Calculated properties

SnTaNbO₆ (Cm), electron transport
functional: HSE06+SOC
S at carrier concentration 1e+18 cm⁻³ and T = 600 K: -649 μV K⁻¹
S at carrier concentration 1e+19 cm⁻³ and T = 600 K: -451 μV K⁻¹
S at carrier concentration 1e+20 cm⁻³ and T = 600 K: -258 μV K⁻¹
S at carrier concentration 1e+21 cm⁻³ and T = 600 K: -100 μV K⁻¹

Sc3ZrN4 (Cmmm)
functional: r2SCAN
relative change in cell parameter a (%) for a relative volume change of 1%: 0.33
relative change in lattice constant b (%) for a volume expansion of 1%: 0.34
percentage change in lattice constant c for a volume change of 1%: 0.33

BeF₂ (beryllium fluoride) (P6₂22), electron transport
functional: HSE06+SOC
S at carrier concentration 1e+18 cm⁻³ and T = 900 K: -584 μV K⁻¹
S at carrier concentration 1e+19 cm⁻³ and T = 900 K: -387 μV K⁻¹
S at carrier concentration 1e+20 cm⁻³ and T = 900 K: -198 μV K⁻¹

Ho₃CuSiS₇ (P6₃)
functional: r2SCAN
rms thermal displacement of Ho atoms parallel to c at 298 K: 0.092 angstrom
rms displacement of Ho perpendicular to c at 298 K: 0.083 angstrom
rms thermal displacement of Cu atoms parallel to c at 298 K: 0.130 angstrom
rms displacement of Cu perpendicular to c at 298 K: 0.087 angstrom
rms thermal displacement of Si atoms parallel to c at 298 K: 0.072 angstrom
rms displacement of Si perpendicular to c at 298 K: 0.081 angstrom